Computed values

Compound; Symmetry; System; Theory; Result
rhombohedral Ta2CrCo3; R-3m, rhombohedral; -; r²SCAN; "real part of the dielectric constant at a wavelength of 633 nm 0.48; imaginary part of the dielectric function at 633 nm 32"
triclinic C18H8N4Se2Te2; P-1, triclinic; -; r2SCAN+rVV10; "C 2p projected DOS at the Fermi level (states/eV per C atom) 0.052; H 1s projected DOS at the Fermi level (states/eV per H atom) 0.00; N 2p projected DOS at the Fermi level (states/eV per N atom) 0.084; Te 5s projected DOS at the Fermi level (states/eV per Te atom) 0.002; Te 5p projected DOS at the Fermi level (states/eV per Te atom) 0.12; Se 4p projected DOS at the Fermi level (states/eV per Se atom) 0.088"
rhombohedral Th3Pd4; R-3, rhombohedral; -; r²SCAN; "interband imaginary permittivity ε″ at 0.5 eV 94; interband imaginary permittivity ε″ at 0.75 eV 66; interband imaginary permittivity ε″ at 1 eV 44; interband imaginary permittivity ε″ at 1.25 eV 32; interband imaginary permittivity ε″ at 1.5 eV 24; interband imaginary permittivity ε″ at 2 eV 16"
Ba2SrTe3; Immm; -; r2SCAN+rVV10 shifted to the HSE06 gap; "long-wavelength refractive index 2.33; high-frequency relative permittivity 5.42; real part of the complex refractive index at 589 nm 2.53; static electronic birefringence 0.003; birefringence value (Δn) at λ = 589 nm 0.007; direct absorption onset at α = 1 μm⁻¹ 2.78 eV"
La4IrCu; P21/m; -; r²SCAN; "wavelength of the dip in R(λ) 440 nm; reflectivity at the dip 44 %"
orthorhombic Nb12MoIn3; Pmmm, orthorhombic; -; r²SCAN; "interband imaginary permittivity ε″ at 0.5 eV 144; interband imaginary permittivity ε″ at 0.75 eV 80; interband imaginary permittivity ε″ at 1 eV 55; interband imaginary permittivity ε″ at 1.25 eV 45; interband imaginary permittivity ε″ at 1.5 eV 38; interband imaginary permittivity ε″ at 2 eV 27"
Ni2ZrSb; P63/mmc; 121Sb Mössbauer spectrum; r²SCAN; "isomeric shift of Sb referred to InSb 3.27 mm/s; Sb quadrupole interaction eQV_zz -0.82 mm/s; electric field gradient Vzz at Sb 1.87 ×10²¹ V/m²; asymmetry parameter η of the Sb EFG tensor 0.00"
GeOSe; P21/c; -; r2SCAN+rVV10; "ratio of bulk modulus to shear modulus 1.46; longitudinal sound velocity vL 3.00 km s⁻¹; shear wave velocity 1.79 km s⁻¹; average speed of sound 1.98 km s⁻¹; TD 212 K; minimum lattice contribution to the thermal conductivity 0.47 W/(m K)"
tetragonal PrAu2Al2; P4/nmm, tetragonal; -; r²SCAN; "interband imaginary permittivity ε″ at 0.5 eV 53; interband imaginary permittivity ε″ at 0.75 eV 30; interband imaginary permittivity ε″ at 1 eV 29; interband imaginary permittivity ε″ at 1.25 eV 26; interband imaginary permittivity ε″ at 1.5 eV 18; interband imaginary permittivity ε″ at 2 eV 11"
monoclinic Eu2MgIrO6; P21/c, monoclinic; -; r²SCAN; "single-crystal elastic constant C44 82.1 GPa; single-crystal elastic constant C55 69.2 GPa; single-crystal elastic constant C66 67.7 GPa; single-crystal elastic constant C15 5.4 GPa; single-crystal elastic constant C25 5.1 GPa; single-crystal elastic constant C35 -6.2 GPa"
triclinic C8H14O4; P1, triclinic; -; r2SCAN+rVV10; "single-crystal elastic constant C44 5.3 GPa; single-crystal elastic constant C55 5.9 GPa; single-crystal elastic constant C66 7.4 GPa; single-crystal elastic constant C14 0.5 GPa; single-crystal elastic constant C15 1.0 GPa; single-crystal elastic constant C16 0.4 GPa"
orthorhombic C11H18N8O3; Pmn21, orthorhombic; -; HSE06; theoretical band-gap energy 4.85 eV
Ca8IrGa2; C2/m; -; r²SCAN; "real part of the dielectric constant at a wavelength of 633 nm -4.3; imaginary part of the dielectric function at 633 nm 16"
monoclinic NaPH2Se2; C2/m, monoclinic; -; r2SCAN+rVV10; "mean Na Bader volume 9.9 Å3; mean P Bader volume 12.9 Å3; mean H Bader volume 10.4 Å3; mean Se Bader volume 37.6 Å3"
orthorhombic Na2CuNiF7; Imma, orthorhombic; -; r2SCAN+U; "E_above_hull 0.0 meV/atom; mass density 3.78 g/cm³"
Bi2In4S9; P-3c1; -; r²SCAN; "density of states effective mass for electrons 1.0 m₀; conduction-band effective DOS at 300 K 2.5e+19 cm^-3; energy separation between the two lowest conduction bands 0.00 eV; hole mass 1.5 m₀; valence band DOS mass 4.8 m₀; Nv at 300 K 2.6e+20 cm^-3"
orthorhombic Ta2VRu5; Pbam, orthorhombic; -; r²SCAN; bulk resistivity times mean free path along the axis where the product is largest 29.6 ×10⁻¹⁶ Ω m²
orthorhombic LaY2Bi3; Immm, orthorhombic; -; r2SCAN+rVV10; "interband imaginary permittivity ε″ at 0.5 eV 2.2; interband imaginary permittivity ε″ at 0.75 eV 3.2; interband imaginary permittivity ε″ at 1 eV 12; interband imaginary permittivity ε″ at 1.25 eV 15; interband imaginary permittivity ε″ at 1.5 eV 13; interband imaginary permittivity ε″ at 2 eV 12"
monoclinic Gd(NO3)3; P21/c, monoclinic; -; r2SCAN+rVV10; "electron effective mass m* (in-plane) 4.0 m₀; density of states effective mass for electrons 4.1 m₀; conduction-band effective DOS at 300 K 2.1e+20 cm^-3; CB1–CB2 separation within the CBM spin channel 0.04 eV; hole mass 17 m₀; in-plane hole mass 14 m₀"
Li7PuO6; R3; -; r2SCAN+U; ΔEf -2.33 eV/atom
triclinic C32H16F12N6O4S8Zn; P-1, triclinic; -; r2SCAN+rVV10; "nearest-neighbour C–H distance 1.08 Å; nearest-neighbour C–O distance 1.25 Å; nearest-neighbour C–N distance 1.30 Å; NN C–C separation 1.34 Å; nearest-neighbour C–F distance 1.34 Å; nearest-neighbour C–S distance 1.71 Å"
tetragonal NbV2Au2; I4/mmm, tetragonal; -; r²SCAN; density of states at the Fermi level with spin-orbit coupling 0.61 per eV per atom
rhombohedral PdPt2In4; R-3m, rhombohedral; -; r²SCAN; "electron occupation of the 4d subshell per palladium atom 9.3; palladium 4d band centre (filled states only, Fermi level at zero) -2.87 eV; electron occupation of the 5d subshell per platinum atom 9.1; platinum 5d band centre (filled states only, Fermi level at zero) -3.30 eV; electron occupation of the 5s subshell per indium atom 1.2; indium 5s band centre (filled states only, Fermi level at zero) -5.52 eV"
Tl4Tb3TmS8; R-3m; -; r2SCAN+rVV10; "hole effective mass in the ab plane 0.60 m₀; c-axis hole mass mh,c 0.20 m₀"